crystal	symmetry	functional	lowest zone-center optical phonon frequency [1/cm]	maximum phonon frequency ω_max at the Gamma point (no NAC) [1/cm]
sodium copper sulfide NaCu2S2	Pnnm, orthorhombic	rev-vdW-DF2	48	348